Simulation summary

ZrTeSe (space group P3m1), (11-20) surface | r2SCAN meta-GGA | r2SCAN energy change on adsorption of H2 without dissociation -0.24 eV
LaPdSn2 (space group Cmcm), (110) slab | r2SCAN meta-GGA | r2SCAN energy change on adsorption of H2 without dissociation -0.15 eV
CoFeSi2 (space group P21), (100) slab | r2SCAN meta-GGA | r2SCAN energy change on adsorption of H2 without dissociation -0.69 eV
Nb4NiGa (space group P4/mcc), (211) surface | r2SCAN meta-GGA | r2SCAN energy change on adsorption of H2 without dissociation -0.44 eV